Calculated properties

Task: estimate the DFT (r2SCAN) result for iron rhodium boride (Fe2Rh6B) (space group Fm-3m).
Answer: mean atomic volume 13.1 Å3/atom

Q: What does r2SCAN+rVV10 give for Ag2CrGaF8 (space group Cmmm)?
A: The electron effective mass is 0.59 m_e.

Q: What does rev-vdW-DF2 give for a Ge_Pb center (6-fold site) in shandite-type Pd3Pb2Se2 (1/8 substitution)?
A: The density of electronic states g(E) within roughly 0.4 eV on either side of the Fermi level is 0.388 states/eV per atom.

Task: estimate the DFT (PBEsol) result for Fr2CoF6 (space group Fm-3m) (remark: doubtful).
Answer: isotropic shear modulus μ (Hill approximation) 6.62 GPa, Young's modulus (Voigt–Reuss–Hill average) 17.74 GPa, elastic constant C11 26.76 GPa, elastic constant C12 14.17 GPa, elastic constant C44 6.85 GPa and Poisson's ratio from the Hill-averaged bulk and shear moduli 0.339